According to r²SCAN with semicore states, the 24 Zn atoms in underdense amorphous InGaZnO$_4$ of density 4.75 g/cm³ (defect-free, quenched sample 2) (remark: such values missed their lab check; a learned potential made the glass) has a mean size of the quadrupole coupling C_Q of ⁶⁷Zn (over all) of 29.9 MHz, a mean size of the quadrupole coupling C_Q of ⁶⁷Zn (over the 4 bonded to 3 O) of 54.7 MHz and a mean size of the quadrupole coupling C_Q of ⁶⁷Zn (over the 18 bonded to 4 O) of 25.2 MHz.
At the r²SCAN+rVV10 level, single zirconium adatom on suspended monolayer HfS$_2$ (1T polytype) without defects (where it lands) shows a Bader charge of Zr of 1.50 e, a Hirshfeld moment of Zr of 0.81 μB, a net spin moment of 2 μB, a shortest Zr-S distance of 2.42 Å and a shortest Zr-Hf distance of 3.18 Å.
At the r²SCAN+rVV10//rev-vdW-DF2 level, the reaction SiH3F* → SiH2F* + H* on Mo(110) (remark: not checked against measurements) shows a reaction energy (each species adsorbed separately) of -0.38 eV.
According to r²SCAN+rVV10, a gain peak (mostly the antisymmetric C-H stretch of CH3 bonded to Si) in the infrared difference spectrum (after less before, reacting groups only, field normal to the surface, 20 cm-1 line width) of the step Si-H* + SiMe3(NMe2) → Si-SiMe3* + HNMe2 on H-passivated Si$_{0.5}$Ge$_{0.5}$(100)-2×1 surface with one H atom per dimer atom (1.2 nm² cell) (remark: not checked against measurements; this method's intensities are noisy on Si and Ge, and weak ones by twofold or more; one random arrangement of the alloy; the product may have lower forms) has an infrared intensity gained (per cell, as that of one line of the same height) of 15 km/mol.
At the r²SCAN+rVV10 level, one Cu atom on a free-standing graphene monolayer with a divacancy and 4 substitutional O at its rim (remark: this method missed its lab check) shows a binding energy (at its deepest site, against the free atom, positive if bound) of 0.85 eV, an energy relative to the free atom (at the transition state for passing through) of -0.30 eV, an energy relative to bulk Cu (at its deepest site) of 3.29 eV, an energy relative to bulk Cu (at the transition state for passing through) of 3.84 eV, an energy relative to an adatom on the pristine sheet (at its deepest site) of -0.22 eV and an energy relative to an adatom on the pristine sheet (at the transition state for passing through) of 0.33 eV.
At the HSE06 on r²SCAN+rVV10 geometries level, NaCl-type GaN with 12.5% Zn and 12.5% Zr substitution on the cation sublattice (stress-free, one quasi-random Ga36Zn6Zr6N48 cell) (remark: this method missed its lab check) shows a calculated band gap (counting any defect levels) of 2.4 eV.
According to HSE06 on r²SCAN geometries, an In atom (bonded to 6 O; 3.49 Å from the defect) at interstitial H (charge -1; as a hydroxyl; nearest metals Ga at 2.4 Å, In at 2.5 Å, Ga at 2.6 Å, In at 2.6 Å and In at 2.7 Å) in In-Ga-O in the amorphous phase (In:Ga at. ratio 2:1) (remark: such values missed their lab check, which had only other elements; a learned potential made the glass; metals trap two of the electrons, and in HSE06 such forms are almost never as stable as charge +1) has a quadrupole coupling C_Q of ¹¹⁵In of -238 MHz.
According to r²SCAN with HSE06 band edges, B on N's site in β-Si3N4 (space group P63/m) (on the 2c site with 3 Si neighbours at a mean 1.73 Å) (remark: the host's gap may be too narrow) has a transition level above valence band (-1/-2) of 4.93 eV and a transition level below conduction band (-1/-2) of 0.83 eV.